formula	space group	functional	result
Ca6Au2N	P2_1/c	r2SCAN meta-GGA	volume 27 Å³ per atom
Hf2FeGa3	P6_3/mmc	r2SCAN+SOC	magnetic anisotropy constant -4.38 MJ/m³; magnetic anisotropy energy -2.6 meV per magnetic atom
KV2(P2O7)2	P-1	r2SCAN+U	electrons per atom (filled shells, O 2p) 5.0; band centre from the Fermi level (filled shells, O 2p) -4.70 eV
Ba2FeO3Br	P4/nmm	HSE06 hybrid DFT	calculated band gap 3.8 eV
Hf2NiPdCu2Ga2	P-4m2	r2SCAN meta-GGA	mean Bader basin volume (Hf) 13.1 Å³; mean Bader basin volume (Ni) 14.9 Å³; mean Bader basin volume (Pd) 18.9 Å³; mean Bader basin volume (Cu) 14.0 Å³; mean Bader basin volume (Ga) 14.8 Å³
La2Cu3Ga	Pmm2	r2SCAN meta-GGA	interband ε2 (0.5 eV) 115; interband ε2 (0.75 eV) 64; interband ε2 (1 eV) 46; interband ε2 (1.25 eV) 27; interband ε2 (1.5 eV) 22; interband ε2 (2 eV) 9.7
KNa2H3	P-3m1	r2SCAN meta-GGA	formation energy -0.3 eV per atom
Rb3MnH5	I4/mcm	r2SCAN meta-GGA	energy above hull 0.0 meV/atom; cohesive energy 2.14 eV/atom; density 2.79 g/cm³